First-principles data

antipolar Pbca phase of Hf0.5Zr0.5O2 with Y and P substituted on 3.12% and 3.12% of the cation sites, respectively, zero pressure, one Hf15Zr15YPO64 SQS
functional: HSE06 on r2SCAN+rVV10 geometries
remark: not checked against measurements
calculated E_gap (counting any defect levels): 5.40 eV